First-principles data

Compound	Symmetry	Functional	Largest atom-resolved magnetic moment [Bohr magnetons]	J$_s$ [T]	abs((N_↑ − N_↓)/(N_↑ + N_↓)) at E$_F$ [%]	min(E$_{non}$-FM) − E$_{FM}$ [meV per magnetic atom]
SnRh$_4$Co$_4$Mn$_4$Sb$_3$	P4mm, tetragonal	r2SCAN	3.80	1.16	97	86